Hf$_{3}$PtSe$_{8}$ [P$\bar{3}$m1], neutral $\mathrm{Pt_{Se}}$ (site 4 of 4), 48-atom simulation cell, with respect to the elemental phases | r2SCAN+D3(BJ)+SOC (remark: doubtful: it includes the strain energy of another functional's geometry) | formation energy 2.12 eV
Ga$_{2}$AlN$_{3}$ [P$\bar{4}$m2], neutral $\mathrm{V_{N}}$ (site 1 of 3), 48-atom simulation cell, with respect to the elemental phases | r2SCAN+D3(BJ) (remark: doubtful: the cell isn't fully relaxed) | formation energy 4.31 eV
Ge$_{2}$Si$_{3}$ [I4$_{1}$], neutral $\mathrm{V_{Si}}$ (next to 2 Ge and 2 Si), in the germanium-rich limit, using a cell of 40 atoms | DFT-LDA (remark: doubtful: it includes the strain energy of another functional's geometry) | formation energy 3.25 eV
PtSSe [P-3m1], neutral Se vacancy, 24-atom cell, from the pure elements | rev-vdW-DF2 | formation energy 1.85 eV
NiAg$_{8}$In$_{5}$ [Pm], neutral $\mathrm{Ni_{Ag}}$ (site 7 of 8), 28-atom simulation cell, with respect to the elemental phases | DFT (PBEsol) | formation energy 0.31 eV
Ca$_{2}$Cu$_{3}$ZnGe$_{4}$ [P$\bar{4}$m2], neutral $\mathrm{V_{Cu}}$ (4-fold site), 30-atom simulation cell, with respect to the elemental phases | HSE06 hybrid DFT (remark: doubtful: it includes the strain energy of another functional's geometry) | formation energy 1.33 eV
TaNb$_{2}$P$_{3}$ [Cm], neutral $\mathrm{Nb_{Ta}}$ (site 2 of 2), 48-atom simulation cell, with respect to the elemental phases | HSE06 hybrid DFT (remark: doubtful: it includes the strain energy of another functional's geometry) | formation energy -0.16 eV
Zr$_{3}$CoPtNiAl$_{3}$ [P3], neutral $\mathrm{Al_{Zr}}$, 27-atom simulation cell, with respect to the elemental phases | DFT (PBEsol) | formation energy 0.96 eV
1T-SnS$_{2}$, neutral $\mathrm{Sn_{i}}$, in the sulfur-rich limit, using a cell of 27 atoms | SevenNet-0+D3(BJ) (machine-learned potential) | formation energy 1.78 eV
Nb6CP2 [C2/m], neutral Nb vacancy (3-fold site), 27-atom cell, from the pure elements | HSE06 hybrid DFT (remark: doubtful: it includes the strain energy of another functional's geometry) | formation energy 3.57 eV
ScRhAu$_{2}$ [P4/mmm], neutral $\mathrm{V_{Sc}}$, 32-atom simulation cell, with respect to the elemental phases | PET-OMat-S (machine-learned potential) | formation energy 3.59 eV
La$_{6}$RuIr$_{2}$Rh [R3], neutral $\mathrm{Rh_{i}}$, 30-atom simulation cell, with respect to the elemental phases | MACE-MPA-0 (machine-learned potential) | formation energy -0.77 eV